Simulation summary

CaZnO2 (space group P-4m2), +1.5% biaxial strain in the (001) plane, other dimensions held by PBEsol -> energy relative to the unstrained cell 6.168 meV/atom, mean in-plane stress, positive in tension 4.940 GPa
MnP-type nickel monosilicide (space group Pnma), shear strain of +2.25% between the [100] and [001] directions by MACE-MPA-0 (machine-learned potential) -> energy relative to the unstrained cell 2.488 meV/atom, shear stress 2.924 GPa
Au3CdSn (space group P3m1), +2.4% shear strain between [11-20] and [0001] by SevenNet-0 (machine-learned potential) -> energy relative to the unstrained cell 0.030 meV/atom, shear stress 0.026 GPa
alpha-quartz silica (space group P3₁21), +2% (112̄0) biaxial strain by non-SCC DFTB (tight binding) -> energy relative to the unstrained cell 2.279 meV/atom, mean in-plane stress, positive in tension 1.494 GPa
SnSi2O6 (space group C2), -0.75% biaxial strain in the (001) plane by PBEsol -> energy relative to the unstrained cell 0.440 meV/atom, mean in-plane stress, positive in tension -0.447 GPa
W2MoCo (space group Fm-3m), +0.8% uniaxial strain along [111] by SevenNet-0 (machine-learned potential) -> energy relative to the unstrained cell 0.309 meV/atom, uniaxial stress, positive in tension 0.840 GPa
ordered Ge₀.₄Si₀.₆ (space group R3m), -2.4% (0001) biaxial strain by PBE -> energy relative to the unstrained cell 15.35 meV/atom, mean in-plane stress, positive in tension -4.947 GPa
SnSi7C8 (space group P3m1), -1.6% biaxial strain in the (0001) plane by PBE -> energy relative to the unstrained cell 9.832 meV/atom, mean in-plane stress, positive in tension -8.978 GPa